barium lithium osmium oxide Ba2LiOsO6 [#225]
functional: PW91
remark: doubtful: the smearing may have much effect on the result
maximum site-projected spin moment: 0.001 μ_B